crystal & space group & system & functional & remark & result \\
\hline
Ga2Al4P3Sb3 & P3m1 & - & DFT (LDA) & doubtful: it includes the strain energy of another functional's geometry & formation energy -0.24 eV/atom \\
AgMnInTe3 & P1 & - & LDA+U & - & net magnetic moment 0.00 μB/atom \\
GeSe2O6 & P2_1/c & - & r²SCAN+D3(BJ) & - & static dielectric constant 7.5 \\
ordered In0.5Al0.5ScSb2 & R3m & - & DFT (r2SCAN) & - & density 4.391 g/cm³; mean distance to the nearest neighbour 2.779 Å; lattice constant a 4.539 Å; lattice constant c 45.70 Å; mean distance from the Sc site to its 4 nearest neighbours 2.838 Å \\
Ca3BeN2O & P4/mmm & - & DFT-PBEsol & - & static dielectric constant 16.3 \\
ZrP & Fm-3m & - & LAK & - & density of states within about 0.4 eV of the Fermi level 0.398 states/eV per atom \\
LiNbO3-type zinc tin trioxide & - & +4.5% uniaxial strain along [1-100], other dimensions held & AK13 & - & mean electronic relative permittivity 4.225; long-wavelength refractive index (mean over directions) 2.056 \\
AgLaYAl & F-43m & - & DFT (r2SCAN) & - & volume 26.3 Å³/atom \\